Simulation summary

crystal; space group; case; theory; remark; result
PdAu6AgIn2; P3m1; at 2 GPa; DFT (PBE); -; "a-axis length 4.533 Å; lattice parameter c 11.39 Å; density 13.31 g cm⁻³; mean nearest-neighbour distance 2.740 Å; shortest Pd–X distance (X in the first shell) 2.754 Å; distance from Pd to its farthest first-shell neighbor 3.145 Å"
W3Fe; R-3m; -; DFT (r2SCAN); -; "density of electronic states g(E) within roughly 0.2 eV on either side of the Fermi level 0.573 states/eV per atom; average electron speed at the Fermi level 5.439 10⁵ m/s; electron spin polarization in an energy window around EF 32.76 %; maximum atom-resolved spin moment 2.632 Bohr magnetons"
PbSn4S5; I4/mmm; -; PET-OMat-S (machine-learned potential); without LO-TO splitting; highest phonon wavenumber at q = 0 (without LO–TO splitting) 216 1/cm
Ga₃YN₄; Cm; -; DFT (PBEsol); -; atomic volume 12.9 Å³/atom